DFT results

| compound | space group | system | theory | remark | result |
|---|---|---|---|---|---|
| RuCo4Ni2 | No. 107 | - | r2SCAN meta-GGA | doubtful | V/N 11.2 Å³ per atom |
| HgZn5S4Se2 | No. 1 | Mg-for-Zn substitution (Mg_{Zn}) (site 1 of 5), 1 in 10 | DFT (PBEsol) | - | theoretical maximum gap around the Fermi energy 0.934 eV; theoretical HOMO-LUMO gap 0.934 eV |
| Co2TeO3Cl2 | - | nanosheet | DFT (PBEsol) | - | largest atomic spin magnetic moment 2.417 μ_B |
| WGe2 | I4/mmm | Re substituting for W, 1 in 9 | optB88-vdW | - | DOS within ~0.4 eV of EF 0.258 states/eV per atom |
| (001)-oriented BaCa2Sn surface | No. 63 | 18.0 Å film | HSE03+SOC | - | theoretical electronic band gap 0.00 eV |
| BeOsSi | No. 107 | In-for-Si substitution (In_{Si}), 1 in 9 | HSE06 hybrid DFT | - | theoretical maximum gap around the Fermi energy 0.992 eV; theoretical HOMO-LUMO gap 0.000 eV |
| La3RhPt2In3 | No. 157 | neutral In interstitial (In_{i}), 27-atom cell | HISS | doubtful: a label or description may not fit the structure that was computed | DOS within ~0.4 eV of EF 0.466 states/eV per atom |
| WSnS4 | Pmmn | sheet, 1 layer | HSE06 hybrid DFT | - | DOS within ~0.2 eV of EF 0.194 states/eV per atom |
| Ta4VN5 | P-6m2 | neutral B interstitial, 40-atom cell | PBEsol+DMFT | - | largest long-lived d-shell local moment in the paramagnetic state 0.309 μ_B; max. d-shell μ_inst 1.740 μ_B |
| GaAlAs2 | P3m1 | Pb substituting for Ga (site 1 of 3), 1 in 12 | DFT (PBEsol) | - | substitution energy E_sub 1.72 eV |
| Ca4LuB3O10 | Cm | - | HSE06 hybrid DFT | - | theoretical maximum gap around the Fermi energy 6.177 eV; theoretical HOMO-LUMO gap 6.177 eV |
| Y5Rh2Pt | No. 69 | - | DFT (PBEsol) | - | DOS within ~0.4 eV of EF 0.842 states/eV per atom |
| In3Al2P3Sb2 | No. 8 | neutral antisite Sb on the Al sublattice (Sb_{Al}) (next to 4 P), 30-atom cell, from the pure elements | SevenNet-0 (machine-learned potential) | - | defect formation energy 1.08 eV |
| Cs2NiBr5 | I4mm | - | HISS | doubtful | harmonic average of the effective mass of holes over crystal directions 1.333 m_0 |
| anticotunnite lithium oxide | - | As-for-O substitution (As_{O}), 1 in 16 | SCAN | - | net spin magnetisation per cell 1 μ_B; largest atomic spin magnetic moment 0.342 μ_B |
| scandium oxyiodide | No. 12 | nanosheet, 1 layer | DFT-LDA | - | valence band maximum below the vacuum level 5.92 eV |
| Pt2AuSn4 | - | (0001)-oriented slab, about 9 Å thick (on the ordered crystal's own axes), with Al for the outermost Sn | r2SCAN meta-GGA | - | E_vac − EF 4.52 eV |
| Y6As2PTe3 | P-1 | neutral P interstitial, 36-atom cell, from the pure elements | DFT-LDA | doubtful: it includes the strain energy of another functional's geometry | defect formation energy 0.94 eV |
| gamma-germanium nitride | - | W-for-Ge substitution (W_{Ge}) (6-fold site), 1 in 24 | HSE06 hybrid DFT | - | theoretical maximum gap around the Fermi energy 1.202 eV; theoretical HOMO-LUMO gap 0.876 eV; net spin magnetisation per cell 2 μ_B; largest atomic spin magnetic moment 1.468 μ_B |
| InGa4Al3Sb8 | No. 160 | Cd-for-Ga substitution (Cd_{Ga}) (site 4 of 4), 1 in 16 | r2SCAN+rVV10 | - | substitution energy E_sub 0.72 eV |
| Li2BeGeSe4 | No. 82 | - | HSE06 hybrid DFT | - | formation enthalpy -0.92 eV per atom |
| MnCuGa | No. 189 | - | PET-OMat-S (machine-learned potential) | - | lowest optical phonon frequency at Γ (imaginary shown as negative) 75.56 cm^-1 |
| GaBP2 | No. 115 | Si-for-P substitution (Si_{P}), 1 in 16 | r2SCAN meta-GGA | doubtful: the moment doesn't fit the electron count, so bands are partly filled on this k-mesh | net spin magnetisation per cell 0.551 μ_B; largest atomic spin magnetic moment 0.064 μ_B |
| BiSb7S12 | No. 6 | - | r2SCAN+D3(BJ) | - | V/N 24.5 Å³ per atom |
| SrLaSi4 | I-4m2 | - | HSE06 hybrid DFT | - | DOS within ~0.2 eV of EF 0.254 states/eV per atom |
| (010)-oriented Y6CuSe3S2 surface | No. 12 | 17.8 Å film | HSE06 hybrid DFT | - | E_vac − EF 2.63 eV |
| (10-10)-oriented Ta2RuFe3 surface | No. 194 | 12.4 Å film | HSE06 hybrid DFT | doubtful: it includes the strain energy of another functional's geometry | γ_surf 2.50 J/m² |
| Ta3Cr | - | (110)-oriented slab, about 9 Å thick, with Mo for the outermost Cr | optPBE-vdW | - | DOS within ~0.2 eV of EF 0.949 states/eV per atom |
| Ni3AuO | No. 221 | Ga-for-Au substitution (Ga_{Au}), 1 in 7 | SG4 | - | substitution energy E_sub -0.97 eV |
| (11-20)-oriented CaMg5As4 surface | No. 164 | 4.3 Å film | HSE06 hybrid DFT | - | average nearest-neighbor distance ⟨dNN⟩ 2.628 Å; z_max − z_min of the slab's atomic positions 2.354 Å; shortest nearest-neighbor distance 2.577 Å |
| KOsOCl4 | - | Rb substituting for K in a sheet, 1 in every 4 substituted | mBEEF | doubtful | net spin magnetisation per cell 2.667 μ_B |
| (100)-oriented SrRhGa3 surface | No. 107 | 6.5 Å film | WC | - | DOS within ~0.2 eV of EF 0.658 states/eV per atom |